Within DFT-LDA, tetragonal (P42/nmc) Hf0.5Zr0.5O2 co-doped with Al on 6.25% and Ge on 3.12% of the cation sites, with compensating vacancies on 1.56% of the O sites (stress-free, one quasi-random Zr15Hf14Al2GeO63 cell) (remark: not checked against measurements; the tetragonal cell is distorted, and is tetragonal only on average) is found to have a mean optical permittivity of 5.17. An O atom (bonded to 2 Ga and 1 Zn at 1.80 to 2.03 Å) in amorphous In-Ga-Zn oxide (In:Ga:Zn = 1:3:2) (defect-free, quenched sample 4) was studied in LAK on r²SCAN geometries (remark: such values missed their lab check; a learned potential made the glass), where its quadrupole coupling C_Q of ¹⁷O equals 5.73 MHz. Within DFT (PBEsol), polar o-ZrO2 with 6.25% of the cations replaced by Ge (stress-free, one quasi-random Zr30Ge2O64 cell, uniform polarization reversal with the polar and spacer layers swapping roles) (remark: not checked against measurements) is found to have a switching barrier of 16.4 meV per formula unit, an energy of the reversed state relative to the start, with the dopants left in place of 0.0 meV per formula unit and a spontaneous polarization (half the charge switched along c) of 44.8 μC/cm². A Ge atom (bonded to 3 Cu of the surface) of reacted GeCl2 (split into Ge (on Cu) and 2 × Cl (on Cu)) on clean Cu(111) surface (coverage 1.14 per nm²) was studied in RPBE ΔSCF on r²SCAN+rVV10 geometries (remark: its lab check passed, but had no case like this; a 3p hole stands in for the 3d one; other products may be lower), where its core-level Ge 3d5/2 binding energy (from the Fermi level, calibrated to one measured line) equals 28.48 eV. the gas-phase ion-pair formation e⁻ + CF3OCHF2 → CF3O⁻ + CHF2⁺ + e⁻ (parent molecule: difluoromethyl trifluoromethyl ether) was studied in CCSD(T)//ωB97X-D3(BJ) (remark: not checked against measurements), where its thermochemical threshold energy at 0 K equals 8.74 eV. Within r2SCAN meta-GGA, rock salt AlN with O on 6.25% of the anion sites and compensating vacancies on 2.08% of the cation sites (stress-free, Al47N45O3 cell) (remark: the same calculation in r2SCAN+rVV10 missed its lab check) is found to have an energy relative to the wurtzite phase of 330.5 meV per formula unit. Within HSE06-D3(BJ)//r²SCAN+rVV10, a neutral Al atom on Si's site in H-covered Si(001)-2×1, strained by +3.0% in its plane (2.51 nm² cell) (remark: r2SCAN+rVV10 missed its lab check; its electronic state is in doubt) is found to have a segregation energy from the ninth atomic layer to the sixth atomic layer (negative if favourable) of -0.01 eV and a segregation energy from the ninth atomic layer to the top atomic layer, with that site's H gone to the gas as ½ H2 (negative if favourable) of -0.33 eV. Within r²SCAN ΔSCF on r²SCAN+rVV10 geometries, an F atom (in ClF2; bonded to Cl) of reacted ClF3 (split into ClF2 (on In and O) and F (on Zn)) on bare a-InGaZnO4 (coverage 0.86 per nm²) (remark: its lab check passed, but had no case like this; one small patch, and a learned potential made the glass; other products may be lower; less sure, as electrons probably drifted into a level that the hole pulls down) is found to have a core-level F 1s binding energy (from the vacuum level of the adsorbate-free surface, calibrated to one measured line) of 692.18 eV. regular Hf–O bond near the interface between amorphous InGaZn4O7 and amorphous HfO2 on top of it (1.7 Å into the amorphous HfO2 from interface 2, total charge 0, reaction: among the atoms of Hf-O + HF, a step that breaks In-F, Zn-F, Hf-O, Hf-O and O-H and forms Zn-O, O-H, Hf-F and Hf-F) was studied in HISS (remark: one path at one site in one model; not checked against measurements), where its reaction energy (final less initial state) equals 1.04 eV. Within HSE06-D3(BJ)//r²SCAN+rVV10, the reaction GeH3* → GeH2* + H* (decomposition of an adsorbed fragment; the group's H moves to a surface Ge atom that is bonded to its site, and its Ge atom bonds to a surface Ge atom that is bonded to its site) at neighbouring atoms of two dimers in one row (Ge-GeH3 and Ge-H) on otherwise unpassivated Ge(001)-(2×1) (2.56 nm² cell) (remark: not checked against measurements; a state with two lone dangling bonds may have a lower, spin-polarized form) is found to have a reaction energy of -0.04 eV. Nb(CH3)Cl adsorbate on NbSi2(10-12), Si-terminated was studied in rev-vdW-DF2, where its Nb-Cl bond length within the adsorbate equals 2.33 Å. Within CCSD(T)//ωB97X-D3(BJ), Br⁻ formation via the gas-phase ion-pair process ReBr + e → Br⁻ + Re⁺ + e (remark: not checked against measurements; a ground state's spin is unsure) is found to have a thermochemical threshold energy at 0 K of 6.96 eV.